Computed values

Task: estimate the RPBE ΔSCF on r2SCAN+rVV10 geometries result for a surface Mo atom (bonded to O, H and 10 Mo; 1.2 Å below the adsorbate-free surface's top heavy atom) beside the adsorbed product of the step SiH3(NiPr2) → SiH3* + NiPr2* on O-covered Mo(110) (0.50 ML, threefold sites, 2×1) (coverage 0.89 per nm²) (remark: its lab check passed, but had no case like this; the product may have lower forms).
Answer: core-level Mo 3d5/2 binding energy (from the Fermi level, calibrated to one measured line) 227.94 eV and core-level Mo 3d5/2 binding-energy shift (relative to the substrate's own line) 0.04 eV